{"formula": "P4/mmm TiAl(101) on Fm-3m K2O(111)", "xc": "r2SCAN+rVV10 with HSE06 band edges", "remark": "this method failed a lab check: a barrier's change between two metals on one substrate", "n-type Schottky barrier height [eV]": 2.54, "p-type Schottky barrier height [eV]": 0.67}
{"formula": "P42/mnm TaO2(100) on Pnnm RuAs2(010)", "xc": "r2SCAN+rVV10 with HSE06 band edges", "remark": "this method failed a lab check: a barrier's change between two metals on one substrate", "n-type Schottky barrier height [eV]": -0.03, "p-type Schottky barrier height [eV]": 1.03}
{"formula": "Hf/BAs(001) contact", "xc": "r2SCAN with HSE06 band edges", "remark": "this method failed a lab check: a barrier's change between two contacts on one III–V crystal; this method failed a lab check: a barrier's change between two nitrides or other such compounds on Si or Ge", "n-type Schottky barrier height [eV]": 1.28, "p-type Schottky barrier height [eV]": 0.48}
{"formula": "a-BeO on a Ge substrate", "xc": "r2SCAN with hybrid band edges", "remark": "a learned potential made the glass; this method failed its lab check", "CBO (barrier for electrons) [eV]": 4.062, "VBO (barrier for holes) [eV]": 3.655}
{"formula": "ZrGa/GaAs(100) contact", "xc": "r2SCAN with HSE06 band edges", "remark": "this method failed its lab check", "n-type Schottky barrier height [eV]": 0.61, "p-type Schottky barrier height [eV]": 0.61}
{"formula": "hexagonal Ru(0001)/rhombohedral BaTiO₃(112̄0) stack", "xc": "r2SCAN+rVV10 with HSE06 band edges", "remark": "this method failed a lab check: a barrier's change between two metals on one substrate", "n-type Schottky barrier height [eV]": 0.26, "p-type Schottky barrier height [eV]": 3.40}
{"formula": "TiSb/GaN(0001) contact", "xc": "r2SCAN with HSE06 band edges", "remark": "this method failed its lab check", "n-type Schottky barrier height [eV]": 1.02, "p-type Schottky barrier height [eV]": 2.14}
{"formula": "amorphous Be0.5Hf0.5O0.91N0.39 on Si", "xc": "r2SCAN with hybrid band edges", "remark": "a learned potential made the glass; this method failed its lab check", "CBO (barrier for electrons) [eV]": 1.34, "VBO (barrier for holes) [eV]": 2.327}
{"formula": "Ti₂Ga₃/SiGe(100) contact", "xc": "r2SCAN with HSE06 band edges", "remark": "this method failed its lab check", "n-type Schottky barrier height [eV]": 0.46, "p-type Schottky barrier height [eV]": 0.58}
{"formula": "P63/mmc Ru(0001) on P63/mmc MoSe2(0001)", "xc": "r2SCAN+rVV10 with HSE06 band edges", "remark": "this method failed a lab check: a barrier's change between two metals on one substrate", "n-type Schottky barrier height [eV]": 0.63, "p-type Schottky barrier height [eV]": 0.77}
{"formula": "rhombohedral PdCoO₂(0001)/cubic ZrO₂(111) stack", "xc": "r2SCAN+rVV10 with HSE06 band edges", "remark": "this method failed a lab check: a barrier's change between two metals on one substrate", "n-type Schottky barrier height [eV]": 1.89, "p-type Schottky barrier height [eV]": 3.11}
{"formula": "CuAu(101) bonded to LiYF₄(112)", "xc": "r2SCAN+rVV10 with HSE06 band edges", "n-type Schottky barrier height [eV]": 4.36}
{"formula": "hexagonal AlB₂(101̄1)/tetragonal AgLaOS(102) stack", "xc": "r2SCAN+rVV10 with HSE06 band edges", "remark": "this method failed a lab check: a barrier's change between two metals on one substrate", "n-type Schottky barrier height [eV]": 0.41, "p-type Schottky barrier height [eV]": 1.98}
{"formula": "YPd3 on diamond(111)", "xc": "r2SCAN with HSE06 band edges", "remark": "this method failed its lab check", "n-type Schottky barrier height [eV]": 4.20, "p-type Schottky barrier height [eV]": 1.10}
{"formula": "LaRh₂/AlGaN₂(0001) contact", "xc": "r2SCAN with HSE06 band edges", "remark": "this method failed its lab check", "n-type Schottky barrier height [eV]": 1.38, "p-type Schottky barrier height [eV]": 2.80}
{"formula": "hexagonal Ti₂AlC(0001)/orthorhombic Sr₃P₄(010) stack", "xc": "r2SCAN+rVV10 with HSE06 band edges", "remark": "this method failed a lab check: a barrier's change between two metals on one substrate", "n-type Schottky barrier height [eV]": 0.54, "p-type Schottky barrier height [eV]": 0.96}
{"formula": "tetragonal Zr₂Si(001)/monazite NdPO₄(001) stack", "xc": "r2SCAN+rVV10 with HSE06 band edges", "remark": "this method failed a lab check: a barrier's change between two metals on one substrate; 4f levels left out", "n-type Schottky barrier height [eV]": 2.17, "p-type Schottky barrier height [eV]": 5.34}
{"formula": "Gd3Si5 on Si(001), with segregated P", "xc": "r2SCAN with HSE06 band edges", "remark": "this method failed its lab check; 4f levels left out", "n-type Schottky barrier height [eV]": 0.36, "p-type Schottky barrier height [eV]": 0.76}
{"formula": "orthorhombic NiGe(101)/tetragonal AgAuF₄(112) stack", "xc": "r2SCAN+rVV10 with HSE06 band edges", "remark": "this method failed a lab check: a barrier's change between two metals on one substrate", "n-type Schottky barrier height [eV]": 0.69, "p-type Schottky barrier height [eV]": 1.61}
{"formula": "Au2Pb on 6H-SiC(000-1)", "xc": "r2SCAN with HSE06 band edges", "remark": "this method failed its lab check", "n-type Schottky barrier height [eV]": 1.49, "p-type Schottky barrier height [eV]": 1.42}
{"formula": "Re(0001)/single-layer TiS₃ junction", "xc": "r2SCAN+rVV10 with HSE06 band edges", "remark": "the sheet didn't stay whole; this method failed a lab check: a barrier's change between two contacts, against spectra", "n-type Schottky barrier height [eV]": 0.054, "p-type Schottky barrier height [eV]": 1.062}
{"formula": "trigonal HfTe₂(0001)/orthorhombic SrZnO₂(001) stack", "xc": "r2SCAN+rVV10 with HSE06 band edges", "remark": "this method failed a lab check: a barrier's change between two metals on one substrate", "n-type Schottky barrier height [eV]": 2.25, "p-type Schottky barrier height [eV]": 1.60}
{"formula": "IrGa/CdTe(001) contact", "xc": "r2SCAN with HSE06 band edges", "remark": "this method failed its lab check", "n-type Schottky barrier height [eV]": 0.49, "p-type Schottky barrier height [eV]": 0.75}
{"formula": "cubic NiAl(110)/tetragonal CuGaTe₂(110) stack", "xc": "r2SCAN+rVV10 with HSE06 band edges", "remark": "this method failed a lab check: a barrier's change between two metals on one substrate", "n-type Schottky barrier height [eV]": 0.60, "p-type Schottky barrier height [eV]": 0.60}